First-principles data

CdP2 in Pna21, Fe substituting for Cd, 25% Fe | optB86b-vdW+U | net spin magnetisation per cell 4 μB | maximum site-projected spin moment 3.562 μB
2H-tungsten ditelluride, substitutional ruthenium on the tungsten site, doped with 25% ruthenium | TASK (remark: doubtful: the moment doesn't fit the electron count, so bands are partly filled on this k-mesh) | net spin magnetisation per cell 1 μB | maximum site-projected spin moment 0.789 μB
Gd2CuS2Te2O14 in P-1, #2, neutral oxygen vacancy (site 7 of 7), simulation box of 42 atoms | r2SCAN | net spin magnetisation per cell 30 μB | maximum site-projected spin moment 6.940 μB
FeGaAl in I4mm, #107, neutral aluminum on the iron site, simulation box of 27 atoms | AM05 (remark: doubtful) | net spin magnetisation per cell 0.988 μB